BaCrSe3 [C2221]
functional: r2SCAN+rVV10
Ba 5p electron count per atom (filled states): 6.0
Ba 5p-band center vs. E$_{F}$ (occupied states): -12.94 eV
Cr 3d electron count per atom (filled states): 4.8
Cr 3d-band center vs. E$_{F}$ (occupied states): -2.08 eV
Se 4p electron count per atom (filled states): 4.8
Se 4p-band center vs. E$_{F}$ (occupied states): -2.44 eV

CaY5In3 [P63/mcm]
functional: DFT (r2SCAN)
Y 4d electron count per atom (filled states): 2.0
Y 4d-band center vs. E$_{F}$ (occupied states): -1.41 eV
In 5s electron count per atom (filled states): 1.2
In 5s-band center vs. E$_{F}$ (occupied states): -5.65 eV
In 5p electron count per atom (filled states): 2.7
In 5p-band center vs. E$_{F}$ (occupied states): -1.60 eV

Sc$_{2}$Ni$_{3}$P$_{4}$ [#115]
functional: DFT (r2SCAN)
Sc 3d electron count per atom (filled states): 2.0
Sc 3d-band center vs. E$_{F}$ (occupied states): -2.92 eV
Ni 3d electron count per atom (filled states): 8.9
Ni 3d-band center vs. E$_{F}$ (occupied states): -2.81 eV
P 3p electron count per atom (filled states): 3.8
P 3p-band center vs. E$_{F}$ (occupied states): -5.14 eV

CaMn$_{3}$O$_{5}$ [#11]
functional: r2SCAN+U
Mn 3d electron count per atom (filled states): 5.0
barycentre of the filled part of the Mn 3d band referenced to the valence band edge E$_{v}$: -4.17 eV
O 2p electron count per atom (filled states): 5.2
barycentre of the filled part of the O 2p band referenced to the valence band edge E$_{v}$: -4.28 eV

La$_{3}$CoTe [#176]
functional: r2SCAN+rVV10
La 5d electron count per atom (filled states): 2.4
La 5d-band center vs. E$_{F}$ (occupied states): -1.88 eV
La 4f electron count per atom (filled states): 0.2
La 4f-band center vs. E$_{F}$ (occupied states): -1.48 eV
Co 3d electron count per atom (filled states): 7.8
Co 3d-band center vs. E$_{F}$ (occupied states): -2.14 eV

YIr$_{4}$In [#216]
functional: DFT (r2SCAN)
In 5p electron count per atom (filled states): 2.0
In 5p-band center vs. E$_{F}$ (occupied states): -4.15 eV

PrCuSn [#194]
functional: DFT (r2SCAN)
Pr 5d electron count per atom (filled states): 2.1
Pr 5d-band center vs. E$_{F}$ (occupied states): -2.23 eV
Cu 3d electron count per atom (filled states): 9.7
Cu 3d-band center vs. E$_{F}$ (occupied states): -3.07 eV
Sn 5s electron count per atom (filled states): 1.4
Sn 5s-band center vs. E$_{F}$ (occupied states): -7.69 eV

C$_{20}$H$_{14}$F$_{4}$I$_{2}$N$_{2}$O$_{4}$ [#2]
functional: r2SCAN+rVV10
C 2p electron count per atom (filled states): 2.6
barycentre of the filled part of the C 2p band referenced to the valence band edge E$_{v}$: -5.41 eV
H 1s electron count per atom (filled states): 0.7
barycentre of the filled part of the H 1s band referenced to the valence band edge E$_{v}$: -5.81 eV
O 2p electron count per atom (filled states): 4.4
barycentre of the filled part of the O 2p band referenced to the valence band edge E$_{v}$: -4.03 eV

batisite (Na$_{2}$BaTi$_{2}$Si$_{4}$O$_{14}$) [#46]
functional: DFT (r2SCAN)
O 2p electron count per atom (filled states): 5.1
barycentre of the filled part of the O 2p band referenced to the valence band edge E$_{v}$: -2.52 eV

MnRuRh$_{4}$ [#123]
functional: DFT (r2SCAN)
Mn 3d electron count per atom (filled states): 5.5
Mn 3d-band center vs. E$_{F}$ (occupied states): -3.03 eV
Ru 4d electron count per atom (filled states): 7.1
Ru 4d-band center vs. E$_{F}$ (occupied states): -3.18 eV
Rh 4d electron count per atom (filled states): 8.2
Rh 4d-band center vs. E$_{F}$ (occupied states): -2.99 eV

Ni$_{3}$(PO$_{4}$)$_{2}$·8H$_{2}$O [#12]
functional: r2SCAN+U+rVV10
O 2p electron count per atom (filled states): 5.1
barycentre of the filled part of the O 2p band referenced to the valence band edge E$_{v}$: -3.87 eV

Rb$_{2}$TaSeCl$_{5}$ [#107]
functional: r2SCAN+rVV10
Rb 4p electron count per atom (filled states): 6.0
barycentre of the filled part of the Rb 4p band referenced to the valence band edge E$_{v}$: -9.58 eV
Ta 5d electron count per atom (filled states): 3.4
Se 4p electron count per atom (filled states): 4.5
barycentre of the filled part of the Se 4p band referenced to the valence band edge E$_{v}$: -0.92 eV
Cl 3p electron count per atom (filled states): 5.5

La$_{2}$Zn$_{3}$Sn$_{6}$ [#63]
functional: DFT (r2SCAN)
Sn 5s electron count per atom (filled states): 1.5
Sn 5s-band center vs. E$_{F}$ (occupied states): -7.57 eV
Sn 5p electron count per atom (filled states): 2.9
Sn 5p-band center vs. E$_{F}$ (occupied states): -2.90 eV

NiPdCu$_{6}$ [#123]
functional: DFT (r2SCAN)
Ni 3d electron count per atom (filled states): 9.0
Ni 3d-band center vs. E$_{F}$ (occupied states): -1.22 eV
Pd 4d electron count per atom (filled states): 9.5
Pd 4d-band center vs. E$_{F}$ (occupied states): -3.02 eV
Cu 3d electron count per atom (filled states): 9.8
Cu 3d-band center vs. E$_{F}$ (occupied states): -2.69 eV

Ba4MgU3O12 [C2/m]
functional: r2SCAN+U
O 2p electron count per atom (filled states): 4.9
barycentre of the filled part of the O 2p band referenced to the valence band edge E$_{v}$: -4.43 eV

TiIr$_{2}$Ga$_{2}$ [#59]
functional: DFT (r2SCAN)
Ti 3d electron count per atom (filled states): 2.7
Ti 3d-band center vs. E$_{F}$ (occupied states): -2.67 eV
Ir 5d electron count per atom (filled states): 8.0
Ir 5d-band center vs. E$_{F}$ (occupied states): -3.25 eV
Ga 4s electron count per atom (filled states): 1.2
Ga 4s-band center vs. E$_{F}$ (occupied states): -7.07 eV

GdZr$_{2}$F$_{11}$ [#72]
functional: DFT (r2SCAN)
Gd 5d electron count per atom (filled states): 0.9
barycentre of the filled part of the Gd 5d band referenced to the valence band edge E$_{v}$: -2.36 eV
Gd 4f electron count per atom (filled states): 7.0
barycentre of the filled part of the Gd 4f band referenced to the valence band edge E$_{v}$: -0.61 eV
Zr 4d electron count per atom (filled states): 1.4
barycentre of the filled part of the Zr 4d band referenced to the valence band edge E$_{v}$: -2.92 eV

YRhIn4 [Cmcm]
functional: DFT (r2SCAN)
Y 4d electron count per atom (filled states): 2.0
Y 4d-band center vs. E$_{F}$ (occupied states): -2.18 eV
Rh 4d electron count per atom (filled states): 8.5
Rh 4d-band center vs. E$_{F}$ (occupied states): -2.38 eV
In 5s electron count per atom (filled states): 1.1
In 5s-band center vs. E$_{F}$ (occupied states): -5.79 eV

BaYZn3GaO7 [P63mc]
functional: DFT (r2SCAN)
Ba 5p electron count per atom (filled states): 5.9
barycentre of the filled part of the Ba 5p band referenced to the valence band edge E$_{v}$: -11.57 eV
Y 4d electron count per atom (filled states): 1.2
barycentre of the filled part of the Y 4d band referenced to the valence band edge E$_{v}$: -2.75 eV
Zn 3d electron count per atom (filled states): 9.9
barycentre of the filled part of the Zn 3d band referenced to the valence band edge E$_{v}$: -4.35 eV

Sc$_{2}$RhPt$_{9}$ [#123]
functional: DFT (r2SCAN)
Sc 3d electron count per atom (filled states): 1.8
Sc 3d-band center vs. E$_{F}$ (occupied states): -3.29 eV
Rh 4d electron count per atom (filled states): 8.2
Rh 4d-band center vs. E$_{F}$ (occupied states): -2.66 eV
Pt 5d electron count per atom (filled states): 8.9
Pt 5d-band center vs. E$_{F}$ (occupied states): -3.49 eV

Bi$_{7}$O$_{6}$F$_{9}$ [#39]
functional: DFT (r2SCAN)
Bi 6s electron count per atom (filled states): 1.8
barycentre of the filled part of the Bi 6s band referenced to the valence band edge E$_{v}$: -8.01 eV
Bi 6p electron count per atom (filled states): 1.2
barycentre of the filled part of the Bi 6p band referenced to the valence band edge E$_{v}$: -3.78 eV
O 2p electron count per atom (filled states): 5.0
barycentre of the filled part of the O 2p band referenced to the valence band edge E$_{v}$: -2.16 eV

La12Cu5In [Immm]
functional: DFT (r2SCAN)
La 5d electron count per atom (filled states): 2.3
La 5d-band center vs. E$_{F}$ (occupied states): -1.28 eV
La 4f electron count per atom (filled states): 0.1
La 4f-band center vs. E$_{F}$ (occupied states): -1.10 eV
Cu 3d electron count per atom (filled states): 9.6
Cu 3d-band center vs. E$_{F}$ (occupied states): -3.33 eV

Na$_{4}$Y$_{3}$BiO$_{8}$ [#166]
functional: DFT (r2SCAN)
Y 4d electron count per atom (filled states): 1.3
barycentre of the filled part of the Y 4d band referenced to the valence band edge E$_{v}$: -3.02 eV
Bi 6s electron count per atom (filled states): 1.7
barycentre of the filled part of the Bi 6s band referenced to the valence band edge E$_{v}$: -8.22 eV
Bi 6p electron count per atom (filled states): 1.4
barycentre of the filled part of the Bi 6p band referenced to the valence band edge E$_{v}$: -4.06 eV

Cs$_{2}$KVF$_{6}$ [#166]
functional: r2SCAN+U
F 2p electron count per atom (filled states): 5.7
barycentre of the filled part of the F 2p band referenced to the valence band edge E$_{v}$: -4.43 eV

C$_{3}$H$_{5}$N$_{7}$O$_{5}$ [#4]
functional: r2SCAN+rVV10
N 2p electron count per atom (filled states): 3.0
barycentre of the filled part of the N 2p band referenced to the valence band edge E$_{v}$: -5.04 eV

La2RhPd3Sn2 [P3m1]
functional: DFT (r2SCAN)
La 5d electron count per atom (filled states): 2.0
La 5d-band center vs. E$_{F}$ (occupied states): -2.51 eV
La 4f electron count per atom (filled states): 0.2
La 4f-band center vs. E$_{F}$ (occupied states): -2.11 eV
Rh 4d electron count per atom (filled states): 8.4
Rh 4d-band center vs. E$_{F}$ (occupied states): -2.21 eV

K2Tl(CO3)2 [C2/m]
functional: DFT (r2SCAN)
K 3p electron count per atom (filled states): 6.0
K 3p-band center vs. E$_{F}$ (occupied states): -12.42 eV
Tl 6s electron count per atom (filled states): 1.4
Tl 6s-band center vs. E$_{F}$ (occupied states): -3.89 eV
Tl 6p electron count per atom (filled states): 0.6
Tl 6p-band center vs. E$_{F}$ (occupied states): -5.24 eV

La2CuZn7 [P-4m2]
functional: DFT (r2SCAN)
La 5d electron count per atom (filled states): 2.9
La 5d-band center vs. E$_{F}$ (occupied states): -1.92 eV
La 4f electron count per atom (filled states): 0.2
La 4f-band center vs. E$_{F}$ (occupied states): -1.45 eV
Cu 3d electron count per atom (filled states): 9.8
Cu 3d-band center vs. E$_{F}$ (occupied states): -3.03 eV

ScHfRuIr [F-43m]
functional: DFT (r2SCAN)
Ir 5d electron count per atom (filled states): 8.0
Ir 5d-band center vs. E$_{F}$ (occupied states): -3.66 eV

C15H12N2O4S [P-1]
functional: r2SCAN+rVV10
C 2p electron count per atom (filled states): 2.5
barycentre of the filled part of the C 2p band referenced to the valence band edge E$_{v}$: -6.22 eV
H 1s electron count per atom (filled states): 0.6
barycentre of the filled part of the H 1s band referenced to the valence band edge E$_{v}$: -6.75 eV
O 2p electron count per atom (filled states): 4.1
barycentre of the filled part of the O 2p band referenced to the valence band edge E$_{v}$: -5.69 eV

MgRh$_{4}$Ir [#12]
functional: DFT (r2SCAN)
Rh 4d electron count per atom (filled states): 8.3
Rh 4d-band center vs. E$_{F}$ (occupied states): -2.79 eV
Ir 5d electron count per atom (filled states): 7.8
Ir 5d-band center vs. E$_{F}$ (occupied states): -3.53 eV

Rb$_{2}$AuIBr$_{6}$ [#14]
functional: r2SCAN+rVV10
Rb 4p electron count per atom (filled states): 6.0
barycentre of the filled part of the Rb 4p band referenced to the valence band edge E$_{v}$: -9.56 eV
Au 5d electron count per atom (filled states): 9.2
barycentre of the filled part of the Au 5d band referenced to the valence band edge E$_{v}$: -4.01 eV
I 5p electron count per atom (filled states): 4.9
barycentre of the filled part of the I 5p band referenced to the valence band edge E$_{v}$: -1.63 eV